Sb2Sn2Zn (001) surface (I41/amd, no. 141) / r2SCAN+rVV10 / surface energy σ 0.54 J m⁻²
ZrTiMn4 (R3m), (10-11) surface / r²SCAN / surface energy σ 1.92 J m⁻²
BeFe3RuSiV2 (101) surface (Pmm2, no. 25), spin polarization neglected / r²SCAN / surface energy σ 3.60 J m⁻²
Au4Ti (231) surface (I4/m, no. 87) / r²SCAN / surface energy σ 1.28 J m⁻²